{"compound": "Yb2CoRuO6", "space_group": "P-1", "method": "r2SCAN+U", "(ρλ)_max (worst transport axis) [×10⁻¹⁶ Ω m²]": 180, "spin polarization of the current [%]": -100}
{"compound": "ZrMnSn", "space_group": "P63/mmc", "method": "r2SCAN", "log-log slope of magnetic moment versus volume": 0.54, "bulk modulus (K) [GPa]": 88.7}
{"compound": "La2Ru2Si2C", "space_group": "C2/m", "method": "r2SCAN", "occupation n_5d per La atom": 2.1, "lanthanum 5d band centre (filled states only, Fermi level at zero) [eV]": -2.56, "occupation n_4f per La atom": 0.2, "lanthanum 4f band centre (filled states only, Fermi level at zero) [eV]": -2.07, "occupation n_4d per Ru atom": 7.3, "ruthenium 4d band centre (filled states only, Fermi level at zero) [eV]": -3.11}
{"compound": "Sr2MgAg3", "space_group": "Cm", "method": "r2SCAN", "ε1 at 633 nm": -13, "Im(ε) at 633 nm": 13}
{"compound": "Cu2ZnInSe4", "space_group": "I-42m", "method": "r2SCAN", "plasma frequency [eV]": 2.80, "Fermi velocity vF (rms) [×10⁵ m/s]": 3.64, "ρ0 × λ [×10⁻¹⁶ Ω m²]": 24.7, "lowest plasma frequency ωp [eV]": 2.56, "maximum Drude plasma frequency [eV]": 2.91, "ρ × λ (best axis) [×10⁻¹⁶ Ω m²]": 23.7}
{"compound": "MgIn2F8", "space_group": "C2/m", "method": "r2SCAN", "Eg (r2SCAN, no SOC) [eV]": 4.96}
{"compound": "Cu15AuAl4", "space_group": "P4/mmm", "method": "r2SCAN", "Cu 3d PDOS at EF (states/eV/Cu atom)": 0.11, "Au 5d PDOS at EF (states/eV/Au atom)": 0.091, "Al 3p PDOS at EF (states/eV/Al atom)": 0.52}
{"compound": "Y7SbS5", "space_group": "Cmcm", "system": "Mössbauer hyperfine parameters of 121Sb", "method": "r2SCAN", "δ(Sb) relative to InSb [mm/s]": 1.68, "Mössbauer quadrupole coupling of antimony [mm/s]": 6.19, "principal component of the electric field gradient at the antimony site [×10²¹ V/m²]": -14.1, "η of the EFG at Sb": 0.66}
{"compound": "platinum sesquisulfide", "space_group": "R-3m", "method": "r2SCAN+rVV10", "imaginary part of the dielectric constant due to interband transitions at 0.5 eV": 4.9, "imaginary part of the dielectric constant due to interband transitions at 0.75 eV": 18, "imaginary part of the dielectric constant due to interband transitions at 1 eV": 23, "imaginary part of the dielectric constant due to interband transitions at 1.25 eV": 29, "imaginary part of the dielectric constant due to interband transitions at 1.5 eV": 22, "imaginary part of the dielectric constant due to interband transitions at 2 eV": 19}
{"compound": "Sc2Hf2Zr", "space_group": "R-3m", "method": "r2SCAN", "reflectivity at 450 nm [%]": 46, "reflectivity at 550 nm [%]": 52, "reflectivity at 633 nm [%]": 55, "reflectivity at 650 nm [%]": 56}
{"compound": "CsRb2AlF6", "space_group": "R-3m", "method": "HSE06", "calculated direct band gap [eV]": 7.68, "calculated band gap with SOC [eV]": 7.64}
{"compound": "Pd6PtBi2", "space_group": "C2/m", "method": "r2SCAN", "occupation n_6p per Bi atom": 3.0, "bismuth 6p band centre (filled states only, Fermi level at zero) [eV]": -4.37}